With PET-OMAD-S (machine-learned potential), we obtain for InGa2AlP3Sb (space group Cm) a polycrystalline P-wave velocity of 5.047 km s⁻¹, an aggregate shear-wave velocity V_S of 2.776 km s⁻¹ and an elastic-constant Debye temperature T_D of 322.1 K.
Calculations on intermetallic BaMgIn2 (space group Fm-3m) with DFT-PBEsol yield a polycrystalline P-wave velocity of 2.773 km s⁻¹, an aggregate shear-wave velocity V_S of 1.050 km s⁻¹ and an elastic-constant Debye temperature T_D of 116.0 K.
With PET-OMAD-S (machine-learned potential), we obtain for intermetallic SrLaAgIn (space group F-43m) a polycrystalline P-wave velocity of 3.122 km s⁻¹, an aggregate shear-wave velocity V_S of 1.546 km s⁻¹ and an elastic-constant Debye temperature T_D of 167.8 K.
With DFT-PBEsol, we obtain for CrZrCN (space group R3m) (remark: not the ground state) a polycrystalline P-wave velocity of 8.108 km s⁻¹, an aggregate shear-wave velocity V_S of 4.846 km s⁻¹ and an elastic-constant Debye temperature T_D of 731.7 K.
With DFT-PBEsol, we obtain for LuInB2O6 (space group R-3) a polycrystalline P-wave velocity of 6.374 km s⁻¹, an aggregate shear-wave velocity V_S of 3.333 km s⁻¹ and an elastic-constant Debye temperature T_D of 501.0 K.
With DFT-PBEsol, we obtain for WVGeSi3 (space group Amm2) a polycrystalline P-wave velocity of 7.130 km s⁻¹, an aggregate shear-wave velocity V_S of 4.444 km s⁻¹ and an elastic-constant Debye temperature T_D of 614.2 K.
With PET-OMAD-S (machine-learned potential), we obtain for silver sulfide (AgS2) (space group Pa-3) a polycrystalline P-wave velocity of 4.152 km s⁻¹, an aggregate shear-wave velocity V_S of 1.685 km s⁻¹ and an elastic-constant Debye temperature T_D of 213.1 K.
With DFT-PBEsol, we obtain for antifluorite Na2Se (space group Fm-3m) a polycrystalline P-wave velocity of 4.117 km s⁻¹, an aggregate shear-wave velocity V_S of 2.370 km s⁻¹ and an elastic-constant Debye temperature T_D of 265.1 K.
Calculations on Sr3CaN4H2 (space group P1) with DFT-PBEsol yield a polycrystalline P-wave velocity of 4.542 km s⁻¹, an aggregate shear-wave velocity V_S of 2.508 km s⁻¹ and an elastic-constant Debye temperature T_D of 326.0 K.
Calculations on In2Ga2Al2SbAs5 (space group P1) with MACE-MPA-0 (machine-learned potential) yield a polycrystalline P-wave velocity of 4.406 km s⁻¹, an aggregate shear-wave velocity V_S of 2.352 km s⁻¹ and an elastic-constant Debye temperature T_D of 262.8 K.
With DFT-HSE06, we obtain for intermetallic NbZn3Pt4 (space group I4/mmm) a polycrystalline P-wave velocity of 4.455 km s⁻¹, an aggregate shear-wave velocity V_S of 2.151 km s⁻¹ and an elastic-constant Debye temperature T_D of 292.3 K.
With PET-OMat-S (machine-learned potential), we obtain for NiCu4Sn (space group F-43m) a polycrystalline P-wave velocity of 4.364 km s⁻¹, an aggregate shear-wave velocity V_S of 1.900 km s⁻¹ and an elastic-constant Debye temperature T_D of 268.4 K.
Calculations on intermetallic CuAlSn (space group F-43m) with PET-OMat-S (machine-learned potential) yield a polycrystalline P-wave velocity of 4.136 km s⁻¹, an aggregate shear-wave velocity V_S of 2.042 km s⁻¹ and an elastic-constant Debye temperature T_D of 256.2 K.
With DFT-PBEsol, we obtain for intermetallic Ta2MoCu6Al3 (space group Cmmm) a polycrystalline P-wave velocity of 5.453 km s⁻¹, an aggregate shear-wave velocity V_S of 2.942 km s⁻¹ and an elastic-constant Debye temperature T_D of 411.9 K.
Calculations on yttrium cobalt germanide (Y2CoGe3) (space group Cm) with DFT-PBEsol yield a polycrystalline P-wave velocity of 4.896 km s⁻¹, an aggregate shear-wave velocity V_S of 2.732 km s⁻¹ and an elastic-constant Debye temperature T_D of 342.2 K.
Calculations on CsRbHgGeSe4 (space group I222) with DFT-PBEsol yield a polycrystalline P-wave velocity of 2.443 km s⁻¹, an aggregate shear-wave velocity V_S of 1.267 km s⁻¹ and an elastic-constant Debye temperature T_D of 135.3 K.
Calculations on Cd4Zn2SeS3Te2 (space group C2) with DFT-PBEsol yield a polycrystalline P-wave velocity of 3.890 km s⁻¹, an aggregate shear-wave velocity V_S of 1.882 km s⁻¹ and an elastic-constant Debye temperature T_D of 212.1 K.
With PET-OMat-S (machine-learned potential), we obtain for ZrNiCu4 (space group F-43m) a polycrystalline P-wave velocity of 4.971 km s⁻¹, an aggregate shear-wave velocity V_S of 2.455 km s⁻¹ and an elastic-constant Debye temperature T_D of 346.5 K.
With DFT-PBEsol, we obtain for MgGaAlSeSTe2 (space group P1) a polycrystalline P-wave velocity of 3.601 km s⁻¹, an aggregate shear-wave velocity V_S of 1.996 km s⁻¹ and an elastic-constant Debye temperature T_D of 219.4 K.
Calculations on intermetallic Nb3Co (space group Pm-3n) with MACE-MPA-0 (machine-learned potential) yield a polycrystalline P-wave velocity of 5.859 km s⁻¹, an aggregate shear-wave velocity V_S of 2.802 km s⁻¹ and an elastic-constant Debye temperature T_D of 370.5 K.
With PET-MAD-S 1.6 (machine-learned potential), we obtain for ordered Mg0.25Hg0.75S (space group P-43m) a polycrystalline P-wave velocity of 3.446 km s⁻¹, an aggregate shear-wave velocity V_S of 1.506 km s⁻¹ and an elastic-constant Debye temperature T_D of 172.6 K.
Calculations on Zn4Al3GaP4O4 (space group P1) with DFT-PBEsol yield a polycrystalline P-wave velocity of 6.109 km s⁻¹, an aggregate shear-wave velocity V_S of 3.159 km s⁻¹ and an elastic-constant Debye temperature T_D of 423.1 K.
With DFT-PBEsol, we obtain for intermetallic HfNbNi (space group Ima2) a polycrystalline P-wave velocity of 4.586 km s⁻¹, an aggregate shear-wave velocity V_S of 2.050 km s⁻¹ and an elastic-constant Debye temperature T_D of 272.4 K.
Calculations on ordered Al0.75Ga0.25N (space group P-43m) with DFT-r2SCAN yield a polycrystalline P-wave velocity of 9.656 km s⁻¹, an aggregate shear-wave velocity V_S of 5.587 km s⁻¹ and an elastic-constant Debye temperature T_D of 839.1 K.
Calculations on intermetallic Pt8Pd3Au (space group C2/m) with DFT-PBEsol yield a polycrystalline P-wave velocity of 4.239 km s⁻¹, an aggregate shear-wave velocity V_S of 1.852 km s⁻¹ and an elastic-constant Debye temperature T_D of 252.2 K.
With HISS, we obtain for CaAg2SiSe2S2 (space group C2) a polycrystalline P-wave velocity of 3.452 km s⁻¹, an aggregate shear-wave velocity V_S of 1.619 km s⁻¹ and an elastic-constant Debye temperature T_D of 190.7 K.
Calculations on L12 Ni3Pd (space group Pm-3m) with MACE-MPA-0 (machine-learned potential) yield a polycrystalline P-wave velocity of 5.676 km s⁻¹, an aggregate shear-wave velocity V_S of 3.026 km s⁻¹ and an elastic-constant Debye temperature T_D of 438.1 K.
Calculations on titanium ruthenium boride (TiRu3B) (space group Pm-3m) with SevenNet-0 (machine-learned potential) yield a polycrystalline P-wave velocity of 6.284 km s⁻¹, an aggregate shear-wave velocity V_S of 2.905 km s⁻¹ and an elastic-constant Debye temperature T_D of 409.4 K.
With DFT-PBEsol, we obtain for intermetallic NbMnRu2 (space group P4/mmm) a polycrystalline P-wave velocity of 6.174 km s⁻¹, an aggregate shear-wave velocity V_S of 3.267 km s⁻¹ and an elastic-constant Debye temperature T_D of 448.6 K.
Calculations on Co4SnSi7 (space group P-43m) with DFT-r2SCAN yield a polycrystalline P-wave velocity of 6.943 km s⁻¹, an aggregate shear-wave velocity V_S of 3.496 km s⁻¹ and an elastic-constant Debye temperature T_D of 492.0 K.
With DFT-PBEsol, we obtain for Li2Al2Te3Se (space group C2) a polycrystalline P-wave velocity of 3.548 km s⁻¹, an aggregate shear-wave velocity V_S of 1.852 km s⁻¹ and an elastic-constant Debye temperature T_D of 203.9 K.
With MACE-MPA-0 (machine-learned potential), we obtain for intermetallic Mo3Ag (space group Pm-3n) a polycrystalline P-wave velocity of 5.881 km s⁻¹, an aggregate shear-wave velocity V_S of 2.494 km s⁻¹ and an elastic-constant Debye temperature T_D of 333.3 K.